[r²SCAN+SOC] SrAg2Rb2Br6 (space group C2/m, no. 12): spin-orbit-induced spin splitting in the valence band = 0.00 meV, VB spin-splitting coefficient α = 0.00 eV Å, conduction-band spin splitting Δ_c = 0.00 meV, coefficient α of the linear-in-k spin splitting in the conduction band = 0.00 eV Å
[r²SCAN+SOC] Li8Ti4O11 (space group P1): spin-orbit-induced spin splitting in the valence band = 0.00 meV, conduction-band spin splitting Δ_c = 0.00 meV
[r²SCAN+SOC] C16H6S6 (space group C2/c, no. 15): spin-orbit-induced spin splitting in the valence band = 0.00 meV, VB spin-splitting coefficient α = 0.00 eV Å, conduction-band spin splitting Δ_c = 0.00 meV, coefficient α of the linear-in-k spin splitting in the conduction band = 0.00 eV Å
[r²SCAN+SOC] CuH10C10P2O2I (space group C2, no. 5): spin-orbit-induced spin splitting in the valence band = 5 meV, VB spin-splitting coefficient α = 0.19 eV Å, conduction-band spin splitting Δ_c = 3 meV